{"compound": "non-crystalline ZnSnO3", "system": "reaction Sn-O + H2O → Sn-OH + H-O of one molecule with one Sn-O bond, at one 2.02 Å bond picked for a low transition state, with the attacked Sn bonded to 5 O, and the leaving O to 1 Zn and 2 Sn at angles of 117° and 141° to the bond, with the molecule beside it, before it reacts", "method": "r2SCAN+rVV10", "remark": "a learned potential made the glass; other bonds change too", "Bader charge on the attacked Sn atom [e]": 2.53, "Bader effective charge of the departing O atom [e]": -1.31, "Bader charge on the O atom of the molecule [e]": -1.31, "Bader charge q(H) of the transferred atom [e]": 0.64}